First-principles data

CsCl-type TiTc, (110) surface plane / DFT (r2SCAN) / E_surf: 2.64 J m⁻²
Ti6PtBi (space group #200), (221) surface plane / DFT (r2SCAN) / E_surf: 1.81 J m⁻²
ordered Mg0.25Hg0.25Cd0.5Te (space group #121), (101) surface plane / r²SCAN+rVV10 / E_surf: 0.48 J m⁻²
Re3Fe (space group #139), (112) surface plane / DFT (r2SCAN) / E_surf: 2.81 J m⁻²
BaGeTeO6 (space group #149), (11-22) surface plane / DFT (r2SCAN) / E_surf: 0.86 J m⁻²
Fe4Ir3 (space group C2/m), (311) surface / DFT (r2SCAN) / E_surf: 2.31 J m⁻²
NaLa20Ag3S32 (space group #82), (100) surface plane / DFT (r2SCAN) / E_surf: 0.90 J m⁻²
Cs3SnTe3 (space group #15), (20-1) surface plane / r²SCAN+rVV10 / E_surf: 0.31 J m⁻²
PrNiBi2 (space group P4/nmm), (113) surface, no spin / DFT (r2SCAN) / E_surf: 0.74 J m⁻²
ordered Ga0.75Al0.25N (space group #31), (110) surface plane / DFT (r2SCAN) / E_surf: 1.98 J m⁻²
MgNi2 (space group Fd-3m), (211) surface / r²SCAN+rVV10 / E_surf: 2.09 J m⁻²
L12 ScAl3 (space group Pm-3m), (111) surface / DFT (r2SCAN) / E_surf: 1.35 J m⁻²
RhAu8 (space group #139), (411) surface plane / r²SCAN+rVV10 / E_surf: 1.42 J m⁻²
Ta3S4 (space group #176), (10-10) surface plane / DFT (r2SCAN) / E_surf: 0.80 J m⁻²
Ca3Au5 (space group #189), (11-21) surface plane / DFT (r2SCAN) / E_surf: 0.72 J m⁻²
Hf2Be2Tl (space group #127), (001) surface plane / DFT (r2SCAN) / E_surf: 2.28 J m⁻²
Ni8Si2P (space group #12), (401) surface plane, non-spin-polarized / DFT (r2SCAN) / E_surf: 2.07 J m⁻²
α-NaFeO2-type potassium bismuth sulfide, (10-11) surface plane / r²SCAN+rVV10 / E_surf: 0.46 J m⁻²
ZrNi4Zn (space group #216), (210) surface plane, non-spin-polarized / RPBE / E_surf: 1.86 J m⁻²
FeIn3 (space group P42/mnm), (101) surface / r²SCAN+rVV10 / E_surf: 0.94 J m⁻²
Zn2GeTe4 (space group #82), (103) surface plane / r²SCAN+rVV10 / E_surf: 0.52 J m⁻²
ScTi3N (space group #221), (221) surface plane / DFT (r2SCAN) / E_surf: 1.82 J m⁻²
Hg2CdS3 (space group #9), (33-1) surface plane / r²SCAN+rVV10 / E_surf: 0.44 J m⁻²
Ta3WRu (space group #63), (001) surface plane / DFT (r2SCAN) / E_surf: 3.05 J m⁻²
Ba2SrPd (space group Pnma), (120) surface / DFT (r2SCAN) / E_surf: 0.37 J m⁻²
Ti3B2 (space group #127), (201) surface plane / DFT (PBEsol) / E_surf: 2.64 J m⁻²
Sc2GaTe (space group P63/mmc), (20-21) surface / r²SCAN+rVV10 / E_surf: 0.69 J m⁻²
strontium hexaboride (SrB6) (space group #221), (100) surface plane / DFT (r2SCAN) / E_surf: 2.74 J m⁻²
SrRh2As2 (space group I4/mmm), (103) surface / DFT (r2SCAN) / E_surf: 0.69 J m⁻²
Sc2WO6 (space group #136), (201) surface plane / DFT (r2SCAN) / E_surf: 1.21 J m⁻²
Heusler Ni2TiGa (space group #225), (211) surface plane, non-spin-polarized / DFT (r2SCAN) / E_surf: 2.15 J m⁻²
Cs4CaI6 (space group #167), (11-20) surface plane / r²SCAN+rVV10 / E_surf: 0.17 J m⁻²